## NbTeBr3 (P2/c)
r²SCAN+D3(BJ) results
calculated largest E<sub>g</sub> near the Fermi energy: 0.871 eV
calculated E<sub>LUMO</sub> − E<sub>HOMO</sub>: 0.871 eV